When the Sr2Bi2O2S3(20-1) surface in C2/m is calculated with DFT (r2SCAN), the ionisation energy is 5.28 eV.

When the (210) surface of In5AsP4 in I-4 is calculated with r²SCAN+rVV10, the ionisation energy is 5.35 eV.

We ran DFT (r2SCAN) on the Rb2Ga2Sb2O7(0001) surface in P-3m1 and found that its ionisation energy is 4.60 eV.

We ran DFT (r2SCAN) on the Ag2BeSnS4(110) surface in I-42m and found that its ionisation energy is 5.97 eV.